Computed values

PBE+D3 predicts that Ge replacing P (GeP) in GaP [R-3m, no. 166] (under +0.75% of biaxial strain in the (0001) plane, 1 in 14) (remark: doubtful: it includes the strain energy of another functional's geometry) has a substitution energy E_sub of 1.2 eV.

MACE-MPA-0 (machine-learned potential) gives As replacing Te (AsTe) in PbSnSTe [R3m, no. 160] (1 in 7) a substitution energy E_sub of 0.8 eV.

DFT (PBEsol) gives Al on a lattice site (AlCu) in Cu (1 in 27) a substitution energy E_sub of -0.6 eV.

DFT (PBEsol) gives Zn substituting for Si (10-fold site) in Nb5Si3 [Fmmm] (1 in 12) a substitution energy E_sub of 1.7 eV.

PET-OMat-S (machine-learned potential) gives V substituting for Ti (site 2 of 2) in HfZrTi2N4 [I-4m2] (1 in 8) a substitution energy E_sub of 1.6 eV.

DFT (PBE) gives Nb replacing Zr (NbZr) (site 2 of 4) in HfZr7N8 [C2/m, no. 12] (1 in 14) a substitution energy E_sub of 1.5 eV.

MACE-MPA-0 (machine-learned potential) predicts that S replacing Cl (SCl) in H6AlO4Cl [C2/c, no. 15] (1 in 4) has a substitution energy E_sub of 2.7 eV.

DFT (PBEsol) gives Zn substituting for Al (next to 1 As and 3 P) in Al2PAs [Cm] (under -3.6% of biaxial strain in the (11-20) plane ({110} on the underlying cubic axes), 1 in 18) a substitution energy E_sub of 1.3 eV.

PET-MAD-S 1.6 (machine-learned potential) gives Mo substituting for Ti in rock-salt TiN [Fm-3m] (1 in 16) a substitution energy E_sub of 3.2 eV.

DFT (PBEsol) predicts that Ga replacing Si (GaSi) in α-SrSi2 (1 in 16) (remark: doubtful) has a substitution energy E_sub of -0.1 eV.

DFT (PBE) predicts that C substituting for Ge (next to 2 Si and 2 Sn) in SnSi2Ge3 [Cm] (under +2.4% of biaxial strain in the (001) plane, 1 in 15) (remark: doubtful) has a substitution energy E_sub of 1.8 eV.

MACE-MPA-0 (machine-learned potential) gives Hf replacing La (HfLa) in LaB4C2 [Amm2, no. 38] (1 in 4) a substitution energy E_sub of 3.0 eV.

DFT (PBEsol) gives Cl replacing Se (ClSe) in rock-salt PbSe (1 in 16) a substitution energy E_sub of -0.3 eV.

SCAN gives Ge replacing Ga (GeGa) in zinc-blende GaN (1 in 16) (remark: doubtful: it includes the strain energy of another functional's geometry) a substitution energy E_sub of 2.3 eV.

DFT (PBEsol) predicts that Ti replacing Bi (TiBi) (site 2 of 2) in a sheet of GeBi2Te4 (1 in 8) has a substitution energy E_sub of -0.7 eV.

PET-OMat-S (machine-learned potential) predicts that Au replacing Mg (AuMg) (next to 4 In and 8 Mg) in Mg6AgIn [P4/mmm, no. 123] (1 in 24) has a substitution energy E_sub of -0.8 eV.

DFT (PBEsol) gives Sr replacing Ba (SrBa) (13-fold site) in Ba3Sc2S6 [Fmmm, no. 69] (1 in 9) a substitution energy E_sub of 0.4 eV.

MACE-MPA-0 (machine-learned potential) gives Sr replacing La (SrLa) in Ba2LaNbO6 [C2/m, no. 12] (1 in 4) a substitution energy E_sub of 2.7 eV.

DFT (PBEsol) gives Mn substituting for Ru in Heusler TiAlRu2 [Fm-3m] (1 in 16) (remark: doubtful: the reference from which the result counts may be unsound) a substitution energy E_sub of 0.6 eV.

rVV10 predicts that Br replacing Se (BrSe) (next to 2 Ge and 1 Sn) in SnGe3SSe3 [Pm, no. 6] (1 in 12) has a substitution energy E_sub of 0.0 eV.

MACE-MPA-0+D3(BJ) (machine-learned potential) gives Hg substituting for Ga (site 1 of 5) in InGa5N6 [P3m1] (1 in 15) a substitution energy E_sub of 4.3 eV.

PET-MAD-S 1.6 (machine-learned potential) predicts that Sb replacing Sn (SbSn) in SnPb2Se2Te [C2/m, no. 12] (1 in 5) has a substitution energy E_sub of 0.8 eV.

r2SCAN meta-GGA predicts that Mg replacing Li (MgLi) in LiCr3O8 [Pnnm, no. 58] (1 in 4) (remark: not the ground state; doubtful) has a substitution energy E_sub of -1.4 eV.

PET-OMat-S (machine-learned potential) predicts that Pb replacing In (PbIn) (next to 3 As and 1 P) in CuPt-ordered In2PAs (1 in 14) has a substitution energy E_sub of 1.0 eV.